HSE06 predicts that tetragonal HfN2OTi in I4mm, no. 107 has a calculated energy gap of 2.17 eV.
AM05 gives monoclinic CsH2N in P2_1/m, no. 11 (remark: without LO-TO splitting) a maximum zone-center phonon frequency (no LO-TO splitting) of 3345 cm^-1.
r2SCAN gives orthorhombic GaH4InNa2 in Amm2, no. 38 (+2.4% [001] uniaxial strain, lateral dimensions fixed) (remark: doubtful) a one-third of the trace of the high-frequency dielectric tensor of 6.285 and a directionally averaged long-wavelength refractive index of 2.507.
PBEsol+D3 gives rhombohedral HSbSr in R3m, no. 160 a mean atomic volume of 24.7 A^3/atom.
r2SCAN predicts that hexagonal Ga2PdPtZr2 in P-6m2, no. 187 has a ρ0λ along c of 4.802 10⁻¹⁶ Ω m².
HISS predicts that tetragonal Au4Hf in I4/m, no. 87 has a near-Fermi-level density of states (DOS, window half-width ≈ 0.2 eV) of 0.167 states/eV per atom.
HSE06 gives AlZnSn in P63mc (remark: doubtful: it includes the strain energy of another functional's geometry) a heat of formation of 0.21 eV per atom.
r²SCAN+SOC gives trigonal C6Si2VW3 in P3m1, no. 156 a mean atomic volume of 11.7 A^3/atom.
HSE06 gives monoclinic Ge6HfTaTi in P2, no. 3 (at 4.5 gigapascals) a calculated energy gap of 0.00 eV.
r²SCANh gives orthorhombic Al3GaN3P in Amm2, no. 38 (uniaxially strained by -1.5% along [010]) a calculated energy gap of 0.55 eV.
r2SCAN predicts that tetragonal Au4V in I4/mmm, no. 139 ((001)-plane biaxial strain: -1.5%) has a minimum optical phonon frequency ω_min at the Γ point (imaginary modes negative) of 33.72 cm^-1.
r2SCAN predicts that trigonal CSi3 in P-3m1, no. 164 (+3% [11-20] uniaxial strain, lateral dimensions fixed) has an average nearest-neighbour interatomic distance of 2.031 Å, a shortest center-to-vertex distance in the C coordination polyhedron of 1.921 Å and a maximum first-shell bond length around carbon of 2.086 Å.
HSE06 gives AlB2-type niobium diboride ((10-10)-plane biaxial strain: +1.6%) a minimum optical phonon frequency ω_min at the Γ point (imaginary modes negative) of 395.8 cm^-1.
When unstrained ZnTiO3 (R-3) is measured, the band gap is 3.06 eV. HISS predicts that hexagonal zinc metatitanate ((0001)-plane biaxial strain: +1.2%) has a calculated energy gap of 5.50 eV.
HSE06 predicts that GeSi4 in R-3m has a calculated Eg^dir of 1.950 eV.
MACE-MPA-0 (machine-learned potential) predicts that rhombohedral Bi4CdGa4Se in R3m, no. 160 has a minimum optical phonon frequency ω_min at the Γ point (imaginary modes negative) of 22.01 cm^-1.
HSEsol gives SrRhZnAl2 in I4mm a mean atomic volume of 19.7 A^3/atom.
PBEsol predicts that orthorhombic C3Nb2W2 in Imm2, no. 44 has a heat of formation of -0.30 eV per atom.
r²SCAN+D4 gives triclinic Cd2Mg2S3Se in P1, no. 1 (remark: doubtful: it includes the strain energy of another functional's geometry) a MgCdSe2–MgCdS2 mixing energy (Pc endmembers as reference) of 11.76 meV atom⁻¹.
r2SCAN predicts that hexagonal AsC2InMo4 in P-6m2, no. 187 (fixed V4InC2As cell) has a calculated energy gap of 0.00 eV.
PBEsol predicts that monoclinic InS3Sc6Tl2 in C2/m, no. 12 has a Debye temperature derived from elastic moduli of 330.5 K.
AM05 gives tetragonal O4RuW in I4_1md, no. 109 (remark: doubtful: the gap is so narrow that the bands may be crossed or inverted) a calculated energy gap of 0.05 eV.
HSE06 gives cubic AgNaSe in F-43m, no. 216 an electron effective mass m* of 0.12 mₑ.
r2SCAN predicts that Rb2AgAuTe2 in P-6m2 (on the lattice of K2AgAuTe2) (remark: without LO-TO splitting) has a maximum zone-center phonon frequency (no LO-TO splitting) of 149 cm^-1.